{"compound": "Ga-Zn-O in the amorphous phase (Ga:Zn at. ratio 5:1)", "system": "O atom (neighbours Ga at 1.82 Å (which has 4 O), Ga at 1.84 Å (4 O), Zn at 2.00 Å (3 O)), quenched structure 6, no defects, broadening of 1 eV, energy axis shifted so the ZnO peak matches experiment", "method": "r2SCAN with half a core hole", "remark": "such values missed their lab check; a learned potential made the glass", "rising-edge energy at 0.25 Mb in the O K-edge absorption spectrum [eV]": 533.10, "O K-edge XAS centroid (528–548 eV) [eV]": 539.11, "1st peak energy in O K-XANES (of 4 peaks) [eV]": 534.8, "hν at the 2nd of 4 O K-edge absorption maxima [eV]": 538.2, "O K-edge absorption peak energy (3rd of 4 peaks) [eV]": 542.0, "4th peak energy in O K-XANES (of 4 peaks) [eV]": 544.9}
{"compound": "amorphous phase of In-Ga-Zn-O with 5:1:6 cation stoichiometry", "system": "O atom (bonded to 1 In, 1 Ga and 1 Zn; 2.56 Å from the defect) at interstitial H (charge -1; as a hydroxyl; nearest metals Zn at 2.4 Å, Zn at 2.4 Å, In at 2.6 Å, In at 2.7 Å and Ga at 3.1 Å)", "method": "HSE06 on r2SCAN geometries", "remark": "such values missed their lab check; a learned potential made the glass; it may ionize in a larger cell; metals trap two of the electrons, and in HSE06 such forms are almost never as stable as charge +1", "nuclear quadrupole coupling constant C_Q of ¹⁷O [MHz]": 5.24}
{"compound": "aluminum nitride (AlN)", "system": "oxygen–yttrium complex (ON–YAl), charge 0, spin 1/2, about C1 symmetry, nucleus: Y with 4 N at 2.14 to 2.92 Å and 1 O at 2.22 Å, part of the defect, 2.99 Å from the atom with the most spin", "method": "r2SCAN on HSE06 geometries", "remark": "this charge is never the stable one", "atomic spin population (Voronoi partitioning) [electrons]": 0.225}
{"compound": "threefold-coordinated Si atom bonded to two Si and one O, close to the Al₂O₃/Si(001) interface", "system": "0.6 Å into the Si from interface 2, the lower (001) face of Si against Al2O3, total charge 0, reaction: Si• + HCl → Si-Cl + H", "method": "LC-ωPBE", "remark": "one path at one site in one model; the released atom ends up bonded, not free; an end point may not be fully relaxed; more than one step, with one saddle converged; not checked against measurements", "transition-state energy relative to the isolated neutral dangling bond and gas-phase HCl [eV]": 1.03}
{"compound": "elementary step HCOOH* ⟶ CHOH* + O* on a Ru(0001) surface precovered with 2,3-dimethylbutadiene at 1.3 nm⁻²", "system": "1.59 nm² cell, dmbd: 2,3-dimethylbutadiene", "method": "harmonic transition-state theory on rev-vdW-DF2", "remark": "this method missed its lab check on clean surfaces' barriers", "log₁₀ of the forward rate constant kf (s⁻¹) at 200 °C": 5.3, "log₁₀ of the forward rate constant kf (s⁻¹) at 300 °C": 6.5, "log₁₀ of the forward rate constant kf (s⁻¹) at 400 °C": 7.4}
{"compound": "Σ5 (210)[001] symmetric tilt grain-boundary diffusion of interstitial N in CsCl-type RuAl", "method": "r2SCAN", "remark": "not checked against measurements", "diffusion barrier along [001] [eV]": 0.51, "diffusion barrier along [12̄0] [eV]": 2.17, "lowest activation energy for migration along the boundary minus that in the bulk [eV]": -1.47, "migration barrier in the easiest direction minus the bulk's, plus the segregation energy [eV]": -1.59}
{"compound": "Si–O scission in SiO₂ by F⁻(aq) with NH₄⁺(aq) (cluster model: Si(OH)F₂-OSi(OH)₃)", "system": "associative reaction path, 1 M etchant as a preformed complex, 3 added explicit waters", "method": "ωB97M-V/C-PCM//B3LYP-D4", "remark": "this method missed its lab check", "free energy of adduct intermediate IM3 with respect to the isolated reactants at 25 °C [kJ mol⁻¹]": 25.3, "ΔG(separated reactants → product complex) at 25 °C [kJ mol⁻¹]": -16.3}
{"compound": "hexagonal La₂O₃", "space_group": "P3̄m1, #164", "system": "hafnium–hafnium complex (HfLa–HfLa), global-minimum configuration found for each charge state", "method": "HSE06", "remark": "its two charges lie on unlike sites or axes; not checked against measurements", "(0/2−) transition level above the valence band [eV]": 5.11}
{"compound": "rutile O₂Sn", "space_group": "P4₂/mnm, #136", "system": "cobalt replacing tin (CoSn), total spin moment of 1 μB in the 0 charge state and 2 μB in the -1 charge state, with a metastable structure in the -1 charge state", "method": "DD-r2SCAN", "remark": "a lower electronic state was found; such values missed their lab check", "vertical photoluminescence energy for electron capture at charge 0 [eV]": 1.20, "vertical electron photoionization energy of the defect in charge state -1 [eV]": 3.04, "vertical PL energy, valence band hole captured by the defect at q = -1 [eV]": 0.95, "Franck-Condon photoionization energy for hole release from charge 0 [eV]": 2.78}
{"compound": "gaseous SbH2(NiPr2)", "system": "name: (diisopropylamido)dihydridoantimony", "method": "binary-encounter-Bethe (BEB) theory on G0W0 levels//ωB97X-D3(BJ)", "remark": "not checked against measurements", "rate coefficient for ionization by electron impact (Maxwell–Boltzmann distribution, k_BT_e = 2 eV) [m³/s]": 8.9e-16, "rate coefficient for ionization by electron impact (Maxwell–Boltzmann distribution, k_BT_e = 3 eV) [m³/s]": 6.3e-15, "rate coefficient for ionization by electron impact (Maxwell–Boltzmann distribution, k_BT_e = 5 eV) [m³/s]": 3.8e-14, "rate coefficient for ionization by electron impact (Maxwell–Boltzmann distribution, k_BT_e = 10 eV) [m³/s]": 1.9e-13}
{"compound": "α-cristobalite SiO2(101) with 4.9 single silanols per nm²", "system": "C atom (in C4FeO4; bonded to O and Fe; one of 4 alike) of the adsorbed product of the step Fe(CO)5 → Fe(CO)4* + CO, coverage 0.61 per nm²", "method": "r2SCAN on r2SCAN+rVV10 geometries", "remark": "the product may have lower forms", "Q_Bader of C (ground state) [e]": 0.91, "CLS_max − CLS_min for C 1s over like atoms (initial state) [eV]": 0.70}
{"compound": "bare GaN(10-10)", "system": "surface Ga atom (bonded to 3 N, and to Cl of the adsorbate; 0.1 Å below the adsorbate-free surface's top heavy atom) beside reacted AlCl3 (split into AlCl2 (on Ga and N) and Cl (on Ga)), coverage 1.01 per nm²", "method": "PBEsol ΔSCF on r2SCAN+rVV10 geometries", "remark": "its lab check passed, but had no case like this; its calibration, in a metal, may not carry over; other products may be lower", "EB(Ga 2p3/2) (adsorbate-free surface E_vac = 0, calibrated to one experimental line) [eV]": 1122.43}
{"compound": "zircon-type HfO₄Si", "system": "iron replacing hafnium (FeHf), global-minimum configuration found for each charge state", "method": "HSE06", "remark": "the spin is unsure; the supercell may bias an open shell's anisotropy; not checked against measurements", "lowest principal elastic dipole moment at charge 0 (positive sign: defect expands the lattice) [eV]": -5.4, "intermediate principal elastic dipole component, charge 0 (sign convention: positive = expansive) [eV]": -3.2, "largest principal value of the elastic dipole tensor in charge state 0 (positive for lattice expansion) [eV]": 1.4}
{"compound": "bare Ta(110)", "system": "ordered monolayer of the amine C10H6F17N (R-NH2 → RNH2*, R = 1H,1H,2H,2H-perfluorodecyl), 3.72 molecules per nm², 2 per cell", "method": "rev-vdW-DF2", "remark": "this kind of calculation missed its lab check", "monolayer thickness d between the uppermost atoms of the uncoated substrate and of the molecules, neglecting H [angstrom]": 14.9}
{"compound": "reaction Co(acac)3* → Co(acac)2* + acac* on Si-terminated CoSi2(111) precovered with 2.0 acac per nm²", "system": "1.49 nm² cell, acac: acetylacetonate", "method": "harmonic transition-state theory on rev-vdW-DF2", "remark": "this method missed its lab check on clean surfaces' barriers; the surface itself rearranges; a lower path may have been missed; DFT didn't follow the whole path; may be too fast, as any rise to the separated fragments isn't counted", "log₁₀ of the forward rate constant kf (s⁻¹) at 200 °C": -6.0, "log₁₀ of the forward rate constant kf (s⁻¹) at 300 °C": -3.2, "log₁₀ of the forward rate constant kf (s⁻¹) at 400 °C": -1.2, "log10(reaction probability per collision from the gas) at 300 °C, site blocking by the layer ignored": -14.6}
{"compound": "homogeneous gas-phase silylation step YCl₃ + SiH₂Cl₂ → Y(SiHCl₂)Cl₂ + HCl", "method": "CCSD(T)//ωB97X-D3(BJ)", "remark": "not checked against measurements; a species has a lower isomer; an atom bridges the metal and another atom in the product", "reaction enthalpy ΔHr (298 K) [kJ mol⁻¹]": 154.6}
{"compound": "In-Zn-O in the amorphous phase (In:Zn at. ratio 1:5)", "system": "O atom (neighbours Zn at 1.90 Å (which has 4 O), Zn at 1.92 Å (4 O), Zn at 2.00 Å (3 O), Zn at 2.00 Å (4 O); 2.61 Å from the defect) at an O vacancy (charge 0; the missing O was bonded to 4 Zn; nearest metals Zn at 1.6 Å, Zn at 1.7 Å, Zn at 1.8 Å, Zn at 2.5 Å and In at 3.0 Å), broadening of 1 eV, energy axis shifted so the ZnO peak matches experiment", "method": "r2SCAN with a full core hole", "remark": "not checked against measurements; a learned potential made the glass; it may ionize in a larger cell", "O K-edge XANES peak height (absolute cross section, peak 1 of 3) [Mb]": 0.88, "σ_abs at O K-edge peak 2 of 3 [Mb]": 1.10, "O K-edge XANES intensity at the top of peak 3 of 3 (as a cross section) [Mb]": 0.37}
{"compound": "H⁺-coupled one-electron reduction of aqueous [WO₂Cl(OH)₃]²⁻ to [WOCl(OH)₄]²⁻", "method": "LC-ωPBE-D3(BJ)/SMD//B3LYP-D4 with no outer waters", "remark": "the same calculation in ωB97M-V/SMD missed its lab check; the method's mean absolute error on like measurements is 0.44 V", "standard potential E° vs. SHE [V]": -0.46}
{"compound": "tungsten nitride (WN)", "space_group": "Pm3̄m, #221", "system": "Ar trapped at a vacancy of N, Ar coordinated by 4 W and 8 N", "method": "r2SCAN+rVV10 on rescaled r2SCAN geometries", "remark": "not checked against measurements; the lowest interstitial has a host atom off its site, which may take a high barrier to reach; in the undisturbed crystal it would dissolve less, bind to vacancies much more strongly and perhaps move faster; the small cell strains the interstitial, raising its energy", "vacancy trapping energy of interstitial argon neglecting zero-point energy (positive when trapping is favorable) [eV]": 3.62, "energy released when the vacancy captures an interstitial Ar atom (positive if exothermic, with r²SCAN zero-point correction) [eV]": 3.62}
{"compound": "gallium phosphide (GaP)", "system": "zirconium replacing gallium (ZrGa), charge -1, spin 1, about Td symmetry, nucleus: P with 3 Ga at 2.33 to 2.34 Å and 1 Zr at 2.51 Å, 2.51 Å from the atom with the most spin, mean of 4 alike", "method": "HSE06", "remark": "the isotropic part lacks core polarization", "smallest-magnitude principal value of the ³¹P hyperfine tensor [MHz]": -47.2, "³¹P hyperfine parameter Ayy (principal value of intermediate magnitude) [MHz]": -47.2, "largest-magnitude principal value of the ³¹P hyperfine tensor [MHz]": -49.7}
{"compound": "Pt", "system": "migration of the Sn_Pt–V_Pt pair, path: the lowest for long-range travel", "method": "PBEsol", "remark": "this method missed its lab check", "lowest eigenvalue of the saddle-point elastic dipole tensor relative to the orientation-averaged ground state (positive for lattice expansion) [eV]": -1.3, "second-largest eigenvalue of the migration dipole tensor P_sad − ⟨Pgs⟩, ground state averaged over its orientations, positive sign for dilation [eV]": 3.2, "ΔP_max, largest principal elastic dipole of the transition state after subtracting the orientation-averaged ground-state dipole (positive for dilatation of the crystal) [eV]": 11.7}
{"compound": "ligand-exchange channel of the gas-phase Si(OCH₃)₄ + SiH₃N(CH₃)₂ reaction leading to Si(N(CH₃)₂)(OCH₃)₃ + SiH₃OCH₃", "method": "ωB97M-V//ωB97X-D3(BJ)", "remark": "not checked against measurements", "reaction enthalpy ΔHr (298 K) [kJ mol⁻¹]": 5.0, "free enthalpy of reaction ΔrG at 100 °C and 1 bar [kJ mol⁻¹]": 3.3, "free enthalpy of reaction ΔrG at 200 °C and 1 bar [kJ mol⁻¹]": 2.7, "free enthalpy of reaction ΔrG at 300 °C and 1 bar [kJ mol⁻¹]": 2.1, "free enthalpy of reaction ΔrG at 400 °C and 1 bar [kJ mol⁻¹]": 1.5}
{"compound": "bixbyite In2O3", "space_group": "Ia-3", "system": "Mg on In's site next to N on O's site, charge +2, spin 1, on the In site with 6 O at a mean 2.19 Å, about C1 symmetry, nucleus: In with 5 O at 2.07 to 2.19 Å, 3.07 Å from the atom with the most spin", "method": "r2SCAN on HSE06 geometries", "remark": "the isotropic part lacks core polarization", "¹¹⁵In isotropic hyperfine constant [MHz]": -7.79, "axial hyperfine parameter b for indium-115 (with A∥ = a + 2b) [MHz]": 0.59}
{"compound": "the reaction TiBr4* → TiBr3* + Br* on Al-terminated Al3Ti(110) precovered with 17.1 Al per nm²", "system": "1.4 nm² cell", "method": "optB88-vdW//rev-vdW-DF2", "remark": "the same calculation in rev-vdW-DF2 missed its lab check on clean surfaces' barriers; DFT didn't follow the whole path; it binds differently on the clean surface; the clean surface's value is doubtful", "ΔΔE_TS (covered − clean, each vs. gas phase) [eV]": 1.29}